Formula	System	Method	Remark	Result
Al diffusion along the coincidence interface of Rh(111) with Al-terminated α-Al2O3(0001)	3:1 heterointerface supercell, azimuthal angle 30°, misfit strain of -2.2% and -2.2% accommodated in Al<sub>2</sub>O<sub>3</sub>	GGA-PBEsol	the same calculation in r2SCAN missed its lab check; an idealized interface; the cell's two interfaces act on each other across the thin layer	sum of migration energy along [-101] and any defect formation energy 2.05 eV; sum of migration energy along [1-21] and any defect formation energy 2.05 eV; minimum activation energy over directions, referenced to bulk diffusion -1.76 eV; minimum Q<sub>gb</sub> plus segregation energy, relative to lattice diffusion -2.12 eV
Zn transport along the (11-21)/[1-100] symmetric tilt grain boundary in hexagonal close-packed Ru	-	r2SCAN meta-GGA	this method missed its lab check	sum of migration energy along [1-100] and any defect formation energy 3.19 eV; sum of migration energy along [11-2-6] and any defect formation energy 3.19 eV; minimum activation energy over directions, referenced to bulk diffusion -1.52 eV; minimum Q<sub>gb</sub> plus segregation energy, relative to lattice diffusion -2.12 eV